Computed values

Task: estimate the scalar-relativistic MP2 result for the carbon–xenon neutral-atom pair in isolation (lowest-energy state found, with respect to the isolated atoms) (remark: not checked against measurements).
Answer: pair potential V(r) at r = 0.45 Å 945.5 eV, pair potential V(r) at r = 0.5 Å 709.1 eV, pair potential V(r) at r = 0.6 Å 411.1 eV, pair potential V(r) at r = 0.7 Å 251.3 eV, pair potential V(r) at r = 0.8 Å 162.7 eV and pair potential V(r) at r = 0.9 Å 108.6 eV